- WPI, freestanding sheet, +3% biaxial strain in its plane: LDA (remark: doubtful) density of states within about 0.2 eV of the Fermi energy 0.410 states/eV per atom
- fcc platinum: PBE density of states within about 0.2 eV of the Fermi energy 1.895 states/eV per atom, ⟨v_F⟩ 4.076 10⁵ m/s
- NbLiF3 [P63/mmc]: AM05 density of states within about 0.2 eV of the Fermi energy 1.242 states/eV per atom
- InN (indium nitride) [Fm-3m], on the lattice of PrN: LDA (remark: doubtful) density of states within about 0.2 eV of the Fermi energy 0.267 states/eV per atom
- P2TeSe [R-3m]: optB88-vdW density of states within about 0.2 eV of the Fermi energy 0.517 states/eV per atom, G_Hill 29.80 GPa, Young's modulus (Voigt–Reuss–Hill average) 78.12 GPa, single-crystal elastic constant C11 107.7 GPa, single-crystal elastic constant C12 43.33 GPa, single-crystal elastic constant C13 56.66 GPa
- CuAu [Amm2]: PBE density of states within about 0.2 eV of the Fermi energy 0.266 states/eV per atom, ⟨v_F⟩ 11.29 10⁵ m/s
- SnNbS4 [P2/m], at 4 GPa: LDA density of states within about 0.2 eV of the Fermi energy 0.416 states/eV per atom
- MnFe2Ni3 [P2/m], -2.25% biaxial strain in the (001) plane: PBEsol density of states within about 0.2 eV of the Fermi energy 1.031 states/eV per atom, spin polarization near the Fermi level 27.33 %, largest atomic spin magnetic moment 2.359 μB, average of the two in-plane principal stresses (tension taken as positive) -10.94 GPa
- Hf3Si2 [P4/mbm]: PBEsol density of states within about 0.2 eV of the Fermi energy 0.691 states/eV per atom
- NbTiSi2 [Pmmm], +3% uniaxial strain along [010], other dimensions held: PBE density of states within about 0.2 eV of the Fermi energy 0.613 states/eV per atom, ⟨v_F⟩ 4.471 10⁵ m/s, strain energy E_s 10.95 meV/atom, σ (uniaxial, tension positive) 7.150 GPa
- BiAuTe4 [P2/m]: PBEsol density of states within about 0.2 eV of the Fermi energy 0.394 states/eV per atom
- CrLaO2S [P4/mmm]: RPBE (remark: not the ground state) density of states within about 0.2 eV of the Fermi energy 0.339 states/eV per atom, spin polarization near the Fermi level 93.75 %, largest atomic spin magnetic moment 2.698 μB
- InGa2PBi2 [I-4m2]: LDA density of states within about 0.2 eV of the Fermi energy 0.123 states/eV per atom, G_Hill 22.30 GPa, Young's modulus (Voigt–Reuss–Hill average) 58.58 GPa, single-crystal elastic constant C11 81.31 GPa, single-crystal elastic constant C12 35.02 GPa, single-crystal elastic constant C13 40.51 GPa
- RuNbO4 [Cmmm], +0.8% biaxial strain in the (100) plane: PBE density of states within about 0.2 eV of the Fermi energy 0.650 states/eV per atom, largest atomic spin magnetic moment 0.025 μB
- Lu2SbBi [R-3m]: PBE+D3 density of states within about 0.2 eV of the Fermi energy 0.151 states/eV per atom, ⟨v_F⟩ 7.358 10⁵ m/s
- Pd5La [P6/mmm], -1.5% biaxial strain in the (0001) plane: PBE density of states within about 0.2 eV of the Fermi energy 0.793 states/eV per atom, strain energy E_s 5.946 meV/atom, average of the two in-plane principal stresses (tension taken as positive) -3.641 GPa